First-principles data

Crystal  Symmetry  Method  Remark  Result
orthorhombic GeSbS  Pnna, #52  HSE06 + spin-orbit coupling  -  undoped thermopower at 900 K with ∇T along a -694 μV K⁻¹; intrinsic Seebeck coefficient along the b axis at 900 K -654 μV K⁻¹; intrinsic Seebeck coefficient along the c axis at 900 K -777 μV K⁻¹
rhombohedral BiSbTe2S  R3m, #160  r2SCAN + spin-orbit coupling  The undoped crystal's own electrons and holes change the coefficient by 10 μV/K or more up to 10¹⁸ per cm³ at 300 K, up to 10¹⁹ at 600 K and up to 10²⁰ at 900 K, and the second set's often at heavier doping and lower temperature too. Those values hang on the gap, and on giving electrons and holes the same relaxation time. r2SCAN usually makes a gap too narrow. HSE06 gives these bands a gap of 0.05 eV  intrinsic Seebeck coefficient at 600 K -29 μV K⁻¹; intrinsic Seebeck coefficient at 900 K -10 μV K⁻¹
TaPtS5  Cmcm  HSE06 + spin-orbit coupling  -  undoped thermopower at 600 K with ∇T along a -4 μV K⁻¹
Re2SbO6  C2/c  HSE06 + spin-orbit coupling  -  intrinsic Seebeck coefficient along the direction of highest electrical conductivity at room temperature 0 μV K⁻¹; Seebeck coeff. (intrinsic, 2nd most conductive direction, 900 K) -12 μV K⁻¹
rhombohedral ordered BiSbTe1.5Se1.5  R3m, #160  HSE06 + spin-orbit coupling  -  undoped thermopower at room temperature with ∇T along a 24 μV K⁻¹; undoped thermopower at 600 K with ∇T along a 18 μV K⁻¹; undoped thermopower at 900 K with ∇T along a 1 μV K⁻¹; intrinsic Seebeck coefficient along the c axis at room temperature 94 μV K⁻¹; intrinsic Seebeck coefficient along the c axis at 600 K 169 μV K⁻¹; intrinsic Seebeck coefficient along the c axis at 900 K 211 μV K⁻¹
monoclinic La3BiO3  C2/m, #12  r2SCAN + spin-orbit coupling  The undoped crystal's own electrons and holes change the coefficient by 10 μV/K or more up to 10¹⁸ per cm³ at 600 K and up to 10¹⁹ at 900 K, and the second set's often at heavier doping and lower temperature too. Those values hang on the gap, and on giving electrons and holes the same relaxation time. r2SCAN usually makes a gap too narrow  intrinsic Seebeck coefficient at room temperature 710 μV K⁻¹
monoclinic TaS5  P21/m, #11  r2SCAN + spin-orbit coupling  The undoped crystal's own electrons and holes change the coefficient by 10 μV/K or more up to 10²¹ per cm³ at 300 K, up to 10²¹ at 600 K and up to 10²¹ at 900 K, and the second set's often at heavier doping and lower temperature too. Those values, of which some even have their sign reversed, hang on the overlap, and on giving electrons and holes the same relaxation time. r2SCAN can close a real gap. HSE06 gives these bands no gap  Seebeck coeff. (intrinsic, 2nd most conductive direction, 300 K) 2 μV K⁻¹; Seebeck coeff. (intrinsic, 2nd most conductive direction, 600 K) 3 μV K⁻¹; Seebeck coeff. (intrinsic, 2nd most conductive direction, 900 K) 2 μV K⁻¹
orthorhombic Ga2SnSe4  Cccm, #66  HSE06 + spin-orbit coupling  -  intrinsic Seebeck coefficient at 900 K 56 μV K⁻¹
orthorhombic ordered Ba1.5Ca0.5Ge  Ibam, #72  HSE06 + spin-orbit coupling  -  intrinsic Seebeck coefficient along the b axis at room temperature -28 μV K⁻¹; intrinsic Seebeck coefficient along the b axis at 900 K 20 μV K⁻¹
hexagonal CaIn2P2  P63/mmc, #194  HSE06 + spin-orbit coupling  -  intrinsic Seebeck coefficient at 600 K 111 μV K⁻¹; intrinsic Seebeck coefficient at 900 K 70 μV K⁻¹
orthorhombic NbO2I  Pnma, #62  r2SCAN + spin-orbit coupling  The undoped crystal's own electrons and holes change the coefficient by 10 μV/K or more up to 10¹⁸ per cm³ at 900 K, and the second set's often at heavier doping and lower temperature too. Those values hang on the gap, and on giving electrons and holes the same relaxation time. r2SCAN usually makes a gap too narrow. HSE06 gives these bands a gap of 1.67 eV  undoped thermopower at 900 K with ∇T along a 415 μV K⁻¹; intrinsic Seebeck coefficient along the c axis at 600 K -2 μV K⁻¹; intrinsic Seebeck coefficient along the c axis at 900 K 2 μV K⁻¹
orthorhombic Cu2SnO3  Imm2, #44  HSE06 + spin-orbit coupling  -  intrinsic Seebeck coefficient along the c axis at room temperature -35 μV K⁻¹; intrinsic Seebeck coefficient along the c axis at 600 K -49 μV K⁻¹; intrinsic Seebeck coefficient along the c axis at 900 K -59 μV K⁻¹
monoclinic Ti3O3N2  Cm, #8  r2SCAN + spin-orbit coupling  -  intrinsic Seebeck coefficient along the direction of highest electrical conductivity at 900 K -692 μV K⁻¹; Seebeck coeff. (intrinsic, 2nd most conductive direction, 900 K) -225 μV K⁻¹; Seebeck coefficient α without doping (third most conductive axis, T = 900 K) 256 μV K⁻¹
CdO  P3m1  HSE06 + spin-orbit coupling  -  intrinsic Seebeck coefficient at 600 K -746 μV K⁻¹; intrinsic Seebeck coefficient at 900 K -494 μV K⁻¹
orthorhombic LiLaGe2  Pnma, #62  r2SCAN + spin-orbit coupling  The undoped crystal's own electrons and holes change the coefficient by 10 μV/K or more up to 10²¹ per cm³ at 300 K, up to 10²¹ at 600 K and up to 10²¹ at 900 K, and the second set's often at heavier doping and lower temperature too. Those values, of which some even have their sign reversed, hang on the overlap, and on giving electrons and holes the same relaxation time. r2SCAN can close a real gap. HSE06 gives these bands no gap  intrinsic Seebeck coefficient along the c axis at 600 K 7 μV K⁻¹; intrinsic Seebeck coefficient along the c axis at 900 K -1 μV K⁻¹
Li2CeP2  P-3m1  HSE06 + spin-orbit coupling  The electrons are so heavy that they may hop rather than move in bands, which the calculation assumes  undoped thermopower at 900 K with ∇T along a 725 μV K⁻¹; intrinsic Seebeck coefficient along the c axis at 900 K 844 μV K⁻¹